Q: What does HSEsol give for Bi3O2S3 (space group I4/mmm)?
A: The computed band gap is 0.77 eV.

Task: estimate the DFT-r2SCAN result for Ca4ReN4 (space group P-1).
Answer: shear modulus 53 GPa and Young's modulus 133 GPa

Q: What does DFT-r2SCAN give for Zr2RuGa3 (space group Pm)?
A: The logarithmic mean energy of the phonons that couple in r2SCAN is 10.6 meV, the London penetration depth without defects is 103 nm, the coherence length without defects in r2SCAN is 34 nm, the spread of the superconducting gap over the Fermi surface in r2SCAN is 27 % and the product of λ and the phonons' mean square energy in r2SCAN is 174 meV².

Task: estimate the DFT-r2SCAN result for PdK2F5 (space group P4/mmm).
Answer: magnetic moment 0.00 μB per atom

Task: estimate the r2SCAN+rVV10 result for LaAsP (space group P21/c).
Answer: bulk modulus 72 GPa

Task: estimate the DFT-r2SCAN result for PtNiO2 (space group R-3m).
Answer: shear modulus 83 GPa and Young's modulus 222 GPa

Q: What does DFT-r2SCAN give for ZnCu4Ni3 (space group C2/m)?
A: The shear modulus is 67 GPa and the Young's modulus is 180 GPa.

Task: estimate the optB86b-vdW result for GaCa2 (space group C2/m).
Answer: density 2.62 g/cm³, energy above competing phases 52 meV/atom and states at Fermi level 0.76 per eV per atom